DFT results

In the lab, SrO (Fm-3m) shows a zone-centre TO phonon of 227 cm⁻¹. HSEsol gives B1 strontium oxide a TO(Γ) frequency of 219 cm^-1. r²SCAN+rVV10 gives NaCrSi2O6 pyroxene a calculated bandgap of 2.95 eV. As measured, Tl2Cd2(SO4)3 (P213) has a C44 of 19.5 GPa (I (cubic), single crystal, Brillouin scattering). r²SCAN+rVV10 gives langbeinite-type thallium cadmium sulfate a c33 of 71.5 GPa, a c44 of 21.9 GPa and a c66 of 21.9 GPa. r²SCAN predicts that monazite samarium phosphate (remark: 4f levels left out) has a calculated bandgap of 6.43 eV.